DFT results

PBEsol gives NiTa₃W₂ [P4/mmm] an average volume per atom of 15.7 A^3/atom.